DFT results

Au5Zn2 (Ibam, no. 72)
functional: DFT (r2SCAN)
DOS(E_F): 0.23 per eV per atom

Ca2Pd12Si7 (P-3)
functional: DFT (r2SCAN)
Bader volume averaged over Ca sites: 12.8 Å3
Bader volume averaged over Pd sites: 17.6 Å3
Bader volume averaged over Si sites: 13.0 Å3

AuO2Sr (Pmma, no. 51)
functional: DFT (r2SCAN)
Sr 4d partial density of states at the Fermi level per eV per Sr atom: 0.011
Au 5d partial density of states at the Fermi level per eV per Au atom: 0.19
O 2p partial density of states at the Fermi level per eV per O atom: 0.12

P6Pd20Y3 (Fm-3m, no. 225)
functional: DFT (r2SCAN)
DOS(E_F): 0.43 per eV per atom

Ru6SbSc5 (Immm, no. 71)
functional: hybrid DFT (HSE06)
calculated band gap including spin-orbit coupling: 0.00 eV

HfO6Sr2Y (P21/c, no. 14)
functional: DFT (r2SCAN)
saturation magnetization: 0.079 T
spin polarization at the Fermi level: -100 %

AuZn4 (I4/m, no. 87)
functional: DFT (r2SCAN)
unscreened plasma energy of the conduction electrons: 8.17 eV
lowest of the three principal unscreened plasma energies: 8.05 eV
lowest plasmon energy: 11.66 eV
localized surface plasmon resonance quality factor −ε_1/ε_2 at 633 nm: 1.3
solar absorptivity of the opaque material: 18 %
visible light transmission (VLT) through a 10 nm film: 17 %

NiSn4Y2 (Amm2, no. 38)
functional: DFT (r2SCAN)
ΔE_f: -0.59 eV per atom

In2P4Sr3 (Pnnm, no. 58)
functional: r2SCAN+rVV10 shifted to the HSE06 gap
calculated onset energy in excess of the band gap E_g: 0.12 eV
direct absorption onset at α = 10 μm⁻¹: 2.64 eV
coefficient of direct absorption for 589 nm light: 4.1 per μm
ideal solar cell efficiency η (thickness L = 0.5 μm, direct absorption): 29.2 %

Ir3Nb (Pm-3m, no. 221)
functional: DFT (r2SCAN)
second-order elastic constant C11: 567 GPa
second-order elastic constant C12: 225 GPa
second-order elastic constant C44: 266 GPa

CuMg14O16V (Pmmm, no. 47)
functional: r2SCAN+U
nearest-neighbour Mg–O distance: 2.03 Å
nearest-neighbour Cu–O distance: 2.09 Å
nearest-neighbour V–O distance: 2.09 Å

C10H12MoO2S4 (P-1, no. 2)
functional: hybrid DFT (HSE06)
calculated VBM–CBM gap: 1.74 eV